LDA gives CrFe5Ir2N2 in I4/mmm (remark: doubtful) a net spin moment of 1.06 μB per atom.
PBEsol gives Sc2AlN3 in Immm (-1% uniaxial strain along [001]) (remark: without LO-TO splitting) a highest-frequency Γ mode without LO–TO splitting of 633 cm^-1.
LDA predicts that Ni2Al in I4/mmm (on the lattice of Pt2Al) has an electronic density of states near the Fermi level (within about 0.2 eV) of 0.726 states/eV per atom and a mean Fermi velocity ⟨vF⟩ of 3.780 10⁵ m/s.
PET-OMat-S+D3(BJ) (machine-learned potential) gives triclinic Cu₂TeI₂Br₄ in P-1 a bulk elastic modulus of 18 GPa.
AM05+U gives BeCd3SeTe3 in Amm2 a volume of 29.7 Å^3/atom.
HSE06 gives orthorhombic YC in Cmcm (on the lattice of YB) an electronic density of states near the Fermi level (within about 0.2 eV) of 0.427 states/eV per atom and a mean Fermi velocity ⟨vF⟩ of 5.200 10⁵ m/s.
PBEsol predicts that rhombohedral KRb₂TlCl₆ in R-3 has a formation enthalpy of -1.54 eV/atom.
r2SCAN predicts that rhombohedral SrYInSnO₆ in R3 (remark: doubtful) has a hole conductivity effective mass (directional harmonic mean) of 2.595 m0.